Calculated properties

Within r2SCAN on r2SCAN+rVV10 geometries, a surface O atom (bonded to 2 Si; 1.3 Å below the surface's top heavy atom; one of 4 alike) of low-cristobalite SiO2 (101) facet terminated by single silanols at 4.9/nm² is found to have a ground-state partial charge on O from Bader analysis of -1.61 e and a final-state Bader charge of O, including the core-hole charge of -0.88 e.